Calculated properties

Formula; Functional; Remark; per-path rate constant for hopping in the direction with the second-lowest barrier at 25 °C [s⁻¹]; per-path rate constant for hopping in the direction with the second-lowest barrier at 100 °C [s⁻¹]; per-path rate constant for hopping in the direction with the second-lowest barrier at 250 °C [s⁻¹]; per-path rate constant for hopping in the direction with the second-lowest barrier at 400 °C [s⁻¹]
lone Ta ad-atom on Ru(10-10); transition-state theory on r2SCAN+rVV10 with PBEsol's prefactor; "this method missed its lab check on barriers; the slab's magnetism may be an artefact"; 3.7e-14; 5.1e-09; 0.0037; 6.5
lone Cr ad-atom on Rh(110); transition-state theory on r2SCAN+rVV10 with PBEsol's prefactor; "this method missed its lab check on barriers; the slab's magnetism may be an artefact"; 3.5e-08; 0.00031; 9.9; 3100